According to rMS-RPBEl, La2Fe2P2N(110) (C2/m, #12) (10.4 Å thick film) has a work function of 1.83 eV.

According to HSE12s+SOC, a (100)-oriented film of Sc2Pt2Ga (thickness: approx. 8 Å, indexing: ordered cell, substitution: Sn for outermost Ga) has a work function of 4.33 eV.

According to AM05, Mg2La3Pt2AuIn(010) (Amm2, #38) (6.6 Å thick film) has a work function of 2.10 eV.

At the LDA level, AuAg8(110) (I4/mmm, #139) (12.2 Å thick film) shows a work function of 4.69 eV.